r²SCAN+D3(BJ) gives Hf2S3Se (space group Cm) an average Hf-site bond length (4 nearest neighbors) of 2.442 angstrom.